Computed values

When Zn2Rh (Pnma, No. 62) is calculated with r2SCAN meta-GGA, the spectral reflectance R(λ) at 450 nm is 50 %, the spectral reflectance R(λ) at 550 nm is 54 %, the spectral reflectance R(λ) at 633 nm is 58 % and the spectral reflectance R(λ) at 650 nm is 59 %.